Calculated properties

rev-vdW-DF2 gives Ni(CH3N(CH3)CH2CHN(CH3)CH3)Cl2 adsorbed on Al-terminated NiAl(100) (remark: some starts fell apart, so it may be short-lived) a d_C–C of the adsorbed species of 1.53 Å, an internal Ni-N bond length of the adsorbate of 2.11 Å and a length of the longest Ni-Cl bond within the adsorbed species of 2.63 Å. rev-vdW-DF2 predicts that Al(C2H5)2Br adsorbed on Al-terminated D023-ZrAl3(110) (remark: some starts fell apart, so it may be short-lived) has a d_C–C of the adsorbed species of 1.53 Å. rev-vdW-DF2 gives CH3CH2CH3 adsorbed on Al/Cu-terminated θ-CuAl2(101) a d_C–C of the adsorbed species of 1.53 Å.